Calculated properties

compound	space group	system	functional	result
Be3CoV3B2(10-12) surface	P-62m, #189	no spin	DFT-r2SCAN	surface energy 3.50 J/m2
CaFeO3	P21/m	-	DFT-r2SCAN	density 4.50 g/cm³; energy above competing phases 74 meV/atom; cohesive energy 5.26 eV/atom
C22H3	P-1, #2	no spin	r2SCAN+rVV10	volume 8.2 Å³/atom
ZrYN2	Fd-3m, #227	-	r2SCAN, from the optical spectrum	plasma energy of the free electrons 5.52 eV